Computed values

formula  space group  method  bulk elastic modulus [GPa]
Si3Y4Zn  P4/mmm  PBEsol  77